| crystal | system | method | remark | result |
|---|---|---|---|---|
| bare W(110) surface | reaction Mo(C6H6)2 → Mo(C6H6)* + C6H6* at a full inhibitor layer of butanethiol (bound by BuSH → C4H9S* + ½ H2; 6.1 per nm²), less one molecule per cell,, 1.48 nm² surface unit cell, gas-phase pressure of 10 Pa | transition-state theory on r2SCAN+rVV10 | not checked against measurements; a structure isn't fully relaxed; from a constrained structure, not a true saddle; the final products' energy is unknown; the inhibitors move aside, over an unknown barrier; the reference layer relaxed to a lower form; the top may be a constrained point on the way into the layer; with estimated vibrations | log10 of the site-normalized net reaction rate in s⁻¹ at 150 °C, with competing channels neglected -52.9; log10 of the site-normalized net reaction rate in s⁻¹ at 250 °C, with competing channels neglected -42.9; log10 of the site-normalized net reaction rate in s⁻¹ at 350 °C, with competing channels neglected -36.1 |
| bare Cu(110) surface | reaction MoO2Cl2 → MoO2Cl* + Cl*, 1.08 nm² surface unit cell, gas-phase pressure of 10 Pa | transition-state theory on r2SCAN+rVV10 | this method missed its lab check on sticking probabilities; a structure isn't fully relaxed; an upper limit; no saddle was found | log10 of the site-normalized net reaction rate in s⁻¹ at 150 °C, with competing channels neglected 4.3; log10 of the site-normalized net reaction rate in s⁻¹ at 250 °C, with competing channels neglected 4.2; log10 of the site-normalized net reaction rate in s⁻¹ at 350 °C, with competing channels neglected 4.2; log10 of the site-normalized net reaction rate in s⁻¹ at 450 °C, with competing channels neglected 4.1 |
| amorphous SiO2 with 4.1 OH per nm² | reaction Mo(MeCp)(CO)2(NO) → Mo(MeCp)(CO)(NO)* + CO (Mo(MeCp)(CO)2(NO) = dicarbonyl(methylcyclopentadienyl)(nitrosyl)molybdenum) at a full inhibitor layer of (dimethylamino)trimethylsilane (bound by SiMe3(NMe2) + H* → SiC3H9* + C2H7N; 2.8 per nm²), 1.45 nm² cell, gas at 10 Pa | transition-state theory on optB88-vdW//r2SCAN+rVV10 | not checked against measurements; one patch of a glass that a learned potential made; the slab has a lower form; with estimated vibrations | log10 of the site-normalized net reaction rate in s⁻¹ at 150 °C, with competing channels neglected -22.0; log10 of the site-normalized net reaction rate in s⁻¹ at 250 °C, with competing channels neglected -18.2; log10 of the site-normalized net reaction rate in s⁻¹ at 350 °C, with competing channels neglected -15.6 |
| (0001)-oriented β-Si3N4 surface exposing 6.0 Si-H sites/nm² and 6.0 NH sites/nm² | reaction Si-H* + Ru(dmbd)(CO)3 → Si-Ru(CO)3(dmbd·H)* (Ru(dmbd)(CO)3 = tricarbonyl(2,3-dimethylbutadiene)ruthenium), 1.50 nm² surface unit cell, gas-phase pressure of 10 Pa | transition-state theory on ωB97M-V//r2SCAN+rVV10 | r2SCAN+rVV10 missed its lab check on sticking probabilities; the product can fall back, so it assumes a further step that takes 1 s; with estimated vibrations | log10 of the site-normalized net reaction rate in s⁻¹ at 150 °C, with competing channels neglected -20.3; log10 of the site-normalized net reaction rate in s⁻¹ at 250 °C, with competing channels neglected -19.1; log10 of the site-normalized net reaction rate in s⁻¹ at 350 °C, with competing channels neglected -18.3; log10 of the site-normalized net reaction rate in s⁻¹ at 450 °C, with competing channels neglected -17.6 |
| chlorinated monoclinic HfO2(-111), with 2.3 terminal Cl and 6.9 bridging Cl per nm² | reaction Cl* + MoO2Cl2 → MoO2Cl3* (bound by one of its O in the place of that Cl), 1.31 nm² cell, gas at 10 Pa | transition-state theory on ωB97M-V//r2SCAN+rVV10 | r2SCAN+rVV10 missed its lab check on sticking probabilities; includes the strain of a crowded layer; the product can fall back, so it assumes a further step that takes 1 s | log10 of the site-normalized net reaction rate in s⁻¹ at 150 °C, with competing channels neglected -10.5; log10 of the site-normalized net reaction rate in s⁻¹ at 250 °C, with competing channels neglected -11.1; log10 of the site-normalized net reaction rate in s⁻¹ at 350 °C, with competing channels neglected -11.4; log10 of the site-normalized net reaction rate in s⁻¹ at 450 °C, with competing channels neglected -11.7 |
| bare Mo(110) surface | reaction C3H10NSi* → CH3* + C2H7NSi* at a full inhibitor layer of hexamethyldisilazane (bound by SiMe3(NHSiMe3) → SiC3H10N* + SiC3H9*; 1.3 per nm²), 1.54 nm² surface unit cell | transition-state theory on optB88-vdW//r2SCAN+rVV10 | r2SCAN+rVV10 missed its lab check on layers' densities and losses; faster ways of decomposing weren't searched; the product can fall back, so it assumes a further step that takes 1 s; the products may lie far above their lowest places; with estimated vibrations | log10 of the site-normalized net reaction rate in s⁻¹ at 150 °C, with competing channels neglected 0.9; log10 of the site-normalized net reaction rate in s⁻¹ at 250 °C, with competing channels neglected 2.5; log10 of the site-normalized net reaction rate in s⁻¹ at 350 °C, with competing channels neglected 2.1; log10 of the site-normalized net reaction rate in s⁻¹ at 450 °C, with competing channels neglected 1.6 |
| Si(100)-(2×1) with one Si–NH2 and one Si–H per dimer and all Si–NH2 sites along the same edge of the row | reaction Si-H* + MoCl5 → Si-Cl* + MoHCl4, 1.18 nm² surface unit cell, gas-phase pressure of 10 Pa | transition-state theory on HSE06-D3(BJ)//r2SCAN+rVV10 | r2SCAN+rVV10 missed its lab check on sticking probabilities; includes a rearrangement of the surface; its electronic state is in doubt; the adsorbed molecule has a nearly broken bond; with estimated vibrations | log10 of the site-normalized net reaction rate in s⁻¹ at 150 °C, with competing channels neglected -14.6; log10 of the site-normalized net reaction rate in s⁻¹ at 250 °C, with competing channels neglected -9.6; log10 of the site-normalized net reaction rate in s⁻¹ at 350 °C, with competing channels neglected -6.2; log10 of the site-normalized net reaction rate in s⁻¹ at 450 °C, with competing channels neglected -3.7 |
| bare Ru(0001) surface | reaction MeSO3H → O3SMe* + H* (by O-H scission; MeSO3H = methanesulfonic acid), 1.01 nm² surface unit cell, gas-phase pressure of 10 Pa | transition-state theory on r2SCAN+rVV10 | this method missed its lab check on sticking probabilities; a lower, reacted state exists | log10 of the site-normalized net reaction rate in s⁻¹ at 150 °C, with competing channels neglected 4.4; log10 of the site-normalized net reaction rate in s⁻¹ at 250 °C, with competing channels neglected 4.4; log10 of the site-normalized net reaction rate in s⁻¹ at 350 °C, with competing channels neglected 4.3; log10 of the site-normalized net reaction rate in s⁻¹ at 450 °C, with competing channels neglected 4.3 |